FrCaH3 in Pm-3m; HSE06; calculated electronic band gap: 3.98 eV
Lu2CH2 in P-3m1; r2SCAN; D(EF): 0.081 per eV per atom
ScMg2Zn6 in P6/mmm; r2SCAN; width of the photon-energy range with hyperbolic dispersion: 0.00 eV; mean ε2 over 800–2500 nm (interband only, no Drude term): 52
Mg5TaPt6 in Cmmm; r2SCAN; interband ε2 at 3 eV: 11; interband ε2 at 5 eV: 7.1
CaAg(SeO4)2 in C2/m; r2SCAN shifted to the HSE06 gap; 589 nm refractive index for polarization 14° off the c-axis: 1.93; RI at 589 nm (vibration direction 43° from b): 2.20; n (λ = 589 nm, E at 46° to a): 2.28
Y4CAs in C2/c; r2SCAN+rVV10; average QTAIM charge of Y: 1.13 e; average QTAIM charge of C: -2.44 e; average QTAIM charge of As: -2.08 e
Sc2PdAl8 in P4/mmm; r2SCAN; real part of the dielectric function at 633 nm: 8.3; absorptive part ε2 of the complex permittivity for 633 nm light: 28
MoCoNi4 in C2/m; r2SCAN; local magnetic moment on Mo: 0.07 μB; local magnetic moment on Co: 1.95 μB
Cs4K3Au3O2 in Immm; r2SCAN; number of electrons in occupied 5p states per Cs atom: 5.9; normalized first moment of the occupied Cs 5p projected density of states about the VBM: -9.34 eV; number of electrons in occupied 3p states per K atom: 6.0; normalized first moment of the occupied K 3p projected density of states about the VBM: -14.52 eV; number of electrons in occupied 5d states per Au atom: 10; normalized first moment of the occupied Au 5d projected density of states about the VBM: -3.54 eV
Ba2InWO6 in I4/mmm; HSE06; calculated electronic band gap: 1.51 eV
LuAgS2 in I41/amd; r2SCAN shifted to the HSE06 gap; ordinary index no at 589 nm (E ⊥ c): 2.82; refractive index nc at 589 nm: 2.63
La3YAs4 in Cmmm; r2SCAN+rVV10; K0: 74 GPa
Li2ZnGeS4 in Pc; r2SCAN; shear modulus μ: 22.3 GPa; modulus of elasticity in tension: 57.4 GPa; Poisson's ratio: 0.29; D_calc: 2.90 g/cm^3; bulk modulus B: 45.1 GPa; universal elastic anisotropy index: 0.22; vs measured: Li2ZnGeS4 (α, orthorhombic): density 2.922 g/cm³ (calculated from X-ray cell)
Al2(SeO3)3 in P63/m; r2SCAN shifted to the HSE06 gap; ordinary index no at 589 nm (E ⊥ c): 1.78; refractive index nc at 589 nm: 1.88
NiZrSe2 in P2/m; r2SCAN (remark: metallic, and in good metals electrons carry most of the heat); Pugh ratio (K/G): 2.01; longitudinal sound velocity: 4.68 km/s; transverse wave speed cT: 2.56 km/s; Debye-averaged speed of sound: 2.85 km/s; Debye temperature (ΘD): 316 K; minimum phonon thermal conductivity: 0.75 W m-1 K-1
Pt2AuIn in P4/mmm; r2SCAN (remark: metallic, and in good metals electrons carry most of the heat); Pugh ratio (K/G): 3.07; longitudinal sound velocity: 3.97 km/s; transverse wave speed cT: 1.89 km/s; Debye-averaged speed of sound: 2.13 km/s; Debye temperature (ΘD): 248 K; minimum phonon thermal conductivity: 0.66 W m-1 K-1
Ag4Au3 in C2/m; r2SCAN; mean ε2 over 800–2500 nm (interband only, no Drude term): 32
KCo5S8 in C2/m; r2SCAN; hole eff. mass (9° from [10−1]): 0.68 m0; effective mass of holes in the b direction: 2.6 m0; hole eff. mass (31° from [101]): 8.2 m0
Ba2Au4InGa3 in P-4m2; r2SCAN; number of electrons in occupied 5p states per Ba atom: 6.0; occupied Ba 5p band center relative to the Fermi level: -13.62 eV; number of electrons in occupied 5d states per Au atom: 9.6; occupied Au 5d band center relative to the Fermi level: -4.85 eV; number of electrons in occupied 5s states per In atom: 1.4; occupied In 5s band center relative to the Fermi level: -5.37 eV
C15H13Br2MnN3 in P-1; r2SCAN + spin-orbit coupling; anisotropy constant K: 0.015 MJ/m³; magnetocrystalline energy: 0.034 meV per magnetic atom
YCo3Al2 in P6/mmm; r2SCAN; average Bader volume of Y: 14.8 Å3; average Bader volume of Co: 18.7 Å3; average Bader volume of Al: 9.2 Å3
CaAg2Bi2 in Cmcm; r2SCAN+rVV10; cell volume per atom: 24.9 Å3/atom
BaCa2Ga2Al3 in P63/mmc; r2SCAN; elastic constant C11: 95.2 GPa; elastic constant C12: 27.0 GPa; elastic constant C13: 25.3 GPa; elastic constant C33: 93.5 GPa; elastic constant C44: 37.7 GPa
B2 W0.5Mo0.5; r2SCAN; reflection dip wavelength λ_dip: 580 nm; reflectance at the dip: 54 %